r2SCAN shifted to the HSE06 gap gives Sr3Al2P4 (space group C2/c) a refractive index at 589 nm (at 34° from c) of 2.96, a refractive index at 589 nm (at 35° from a) of 3.03 and a refractive index at 589 nm (along b) of 3.09.